First-principles data

At the DD-PBE0 on HSE06 geometries level, platinum substituting for zirconium in baddeleyite (O2Zr) (charge -1, spin 1/2, about C1 symmetry, nucleus: Pt with 6 O at 1.98 to 2.29 Å, part of the defect and with the most spin) (remark: transition-metal guests' couplings missed their lab check; this charge is never the stable one; much of the isotropic part may be the PAW potential's error; the orbital term is left out, and may be large) shows a ¹⁹⁵Pt isotropic hyperfine constant of 351 MHz.